Calculated properties

At the DFT-LDA level, As2Se3 (C2/m, #12) shows a directional harmonic mean hole mass ⟨1/mh*⟩⁻¹ of 0.220 m₀. At the DFT (PBE) level, K2MgZnF6 (Fm-3m, #225) (remark: doubtful) shows a directional harmonic mean hole mass ⟨1/mh*⟩⁻¹ of 4.726 m₀. According to DFT (r2SCAN), Cd4MgZn3Se3Te5 (Pm, #6) has a directional harmonic mean hole mass ⟨1/mh*⟩⁻¹ of 0.271 m₀ and a mixing enthalpy with respect to Pm Cd4Zn4Se3Te5 and Pm Cd4Mg4Se3Te5 of -1.572 meV/atom. At the DFT (PBEsol) level, Ga3AlIn2N6 (P31m, #157) shows a directional harmonic mean hole mass ⟨1/mh*⟩⁻¹ of 0.388 m₀, a G_VRH of 85.39 GPa, a Hill-averaged Young's modulus of 219.3 GPa, a highest Γ-point phonon frequency of the simulation cell of 721.9 cm^-1, a mixing enthalpy with respect to P3m1 GaAlN2 and P3m1 GaInN2 of -16.33 meV/atom and a Poisson's ratio (Voigt–Reuss–Hill average) of 0.284. At the DFT (PBEsol) level, CsKPdF6 (F-43m, #216) (remark: doubtful) shows a directional harmonic mean hole mass ⟨1/mh*⟩⁻¹ of 9.290 m₀. At the DFT-LDA level, an atomically thin sheet of gamma-InSe (thickness 1 layer) shows a directional harmonic mean hole mass ⟨1/mh*⟩⁻¹ of 3.676 m₀. According to DFT (PBEsol), Cs2Mg2Br2ClI3 (Pm, #6) has a directional harmonic mean hole mass ⟨1/mh*⟩⁻¹ of 0.770 m₀ and a mixing enthalpy with respect to Pm Cs2Mg2Br3I3 and Pm Cs2Mg2Cl3I3 of 1.587 meV/atom. At the DFT-LDA level, an atomically thin sheet of BiBr3 (C2/m, #12) (thickness 1 layer) shows a directional harmonic mean hole mass ⟨1/mh*⟩⁻¹ of 2.599 m₀. At the mBJ level, SnGeSi6O16 (C2/m, #12) shows a directional harmonic mean hole mass ⟨1/mh*⟩⁻¹ of 1.504 m₀. At the DFT (PBE) level, an atomically thin sheet of ordered Al0.75Ga0.25Se (remark: doubtful) shows a directional harmonic mean hole mass ⟨1/mh*⟩⁻¹ of 3.418 m₀. At the PBE+D3(BJ) level, Cs2AgGaCl6 (P-3m1, #164) (remark: doubtful) shows a directional harmonic mean hole mass ⟨1/mh*⟩⁻¹ of 4.767 m₀. At the DFT (PBE) level, ScAlO3 (R3c) shows a directional harmonic mean hole mass ⟨1/mh*⟩⁻¹ of 1.114 m₀ and a mixing enthalpy with respect to R-3c Sc2O3 and R-3c Al2O3 of 33.09 meV/atom. At the DFT-LDA level, ordered AlAs0.8Sb0.2 (R3m, #160) shows a directional harmonic mean hole mass ⟨1/mh*⟩⁻¹ of 0.257 m₀. According to TPSS, In4AlGaP3As3 (Cm, #8) has a directional harmonic mean hole mass ⟨1/mh*⟩⁻¹ of 0.095 m₀ and a mixing enthalpy with respect to Cm In4Ga2P3As3 and Cm In4Al2P3As3 of 0.469 meV/atom. According to DFT (PBE), MgZn5GaAl3O12 (Cm, #8) has a directional harmonic mean hole mass ⟨1/mh*⟩⁻¹ of 1.420 m₀ and a mixing enthalpy with respect to Cm Zn6GaAl3O12 and Cm Mg6GaAl3O12 of 0.111 meV/atom. At the SCAN level, Hf2ZrSn3N8 (C2/m) shows a directional harmonic mean hole mass ⟨1/mh*⟩⁻¹ of 0.419 m₀.